DFT results

Crystal & Case & Theory & Remark & Result \\
\hline
hydroxylated (0001) surface of α-Al2O3 with a bridging OH density of 15.3 nm⁻² & Al atom (bonded to 2 C and Cl, and to O of the surface) of intact adsorbed AlMe2Cl, adsorbate coverage of 0.73 per nm² & r2SCAN ΔSCF on r2SCAN+rVV10 geometries & its lab check passed, but had no case like this; its calibration, in a metal, may not carry over & core-level Al 2p3/2 binding energy (from the vacuum level of the adsorbate-free surface, calibrated to one measured line) 77.55 eV \\
bare RuAl (110) substrate & surface Al atom (bonded to 6 Ru and 3 Al, and to N of the adsorbate; level with the adsorbate-free surface's top heavy atom) beside adsorbed atomic N, adsorbate coverage of 1.00 per nm² & RPBE ΔSCF on r2SCAN+rVV10 geometries & its lab check passed, but had no case like this; its calibration, in a metal, may not carry over & core-level Al 2p3/2 binding energy (from the Fermi level, calibrated to one measured line) 72.27 eV \\